Computed values

When migration of the La interstitial in hexagonal germanium oxide (path: the lowest for long-range travel along one line, charge +3) is calculated with PBEsol (remark: a rival form or path lies close; depends on the cell's size; not checked against measurements), the migration volume (positive if pressure raises the barrier) is -2.8 Å³, the ∂Em/∂ε_biax in the (001) plane, tensile strain positive is -8 meV/%, the lowest (signed) strain coefficient of the migration energy among orientations, under uniaxial tension along [100] is -97 meV/% and the upper limit over orientations of the slope of hopping barrier versus tensile strain, uniaxial loading along [100] is 45 meV/%.